Compound & Symmetry & Method & ΔE$_{mix}$ vs. Cc BeSnPBi and Cc BeSnPSb [meV atom⁻¹] \\
\hline
Be$_2$Sn$_2$P$_2$BiSb & P1, triclinic & r²SCAN & 1.179 \\